{"compound": "pristine β-Si₃N₄(0001)", "system": "band of the C-H stretch of CH3 bonded to N (the 3rd highest in wavenumber of 3 such; one mode per cell) at the reacting site after the step Hf(NEtMe)4 → Hf(NEtMe)3* + NEtMe*, cell area 1.5 nm²", "method": "r2SCAN+rVV10", "remark": "the product may have lower forms", "mean length of the stretching bonds [Å]": 1.133, "Cartesian force constant between the bond's two atoms (along the bond) [eV/Å²]": 20.4}
{"compound": "stack of two identically oriented WS₂ monolayers gliding from the AbA BcB to the AbA CaC arrangement", "system": "biaxially strained by -4%, stacking written from the bottom layer up, anion sites capitalized", "method": "optB86b-vdW", "remark": "not checked against measurements", "lattice constant (fixed at the lone layer's with this strain) [Å]": 3.042, "change in the electrostatic potential step (vacuum above minus below) [mV]": 85.7, "switchable 2D polarization (half the magnitude of the change in the vertical dipole per area) [pC/m]": 0.379, "2D elastic constant C11 of one layer [N/m]": 204.3, "2D elastic constant C12 of one layer [N/m]": 40.7}
{"compound": "gas-phase ligand-exchange TS for RhCl(CO)₂ + SiH(CH₃)₃ → RhH(CO)₂ + SiCl(CH₃)₃", "system": "S = 0 pathway, step 1 of 2", "method": "ωB97X-D3(BJ)", "magnitude of the imaginary frequency [cm-1]": 42, "Rh-Si distance (additional bond between the two reactants) [Å]": 2.36, "Rh-Si Mayer bond order (additional bond between the two reactants)": 0.76, "total Hirshfeld charge on the first reactant's atoms [e]": -0.02}
{"compound": "the gas-phase reaction PtCpMe3 → PtCpMe2 + Me", "method": "a collision-limit estimate on PBE0-D3(BJ)", "remark": "not checked against measurements", "log10 of an upper bound on the high-pressure rate constant in s⁻¹ (200 °C)": -4.6, "log10 of an upper bound on the high-pressure rate constant in s⁻¹ (300 °C)": -0.6, "log10 of an upper bound on the high-pressure rate constant in s⁻¹ (400 °C)": 2.3}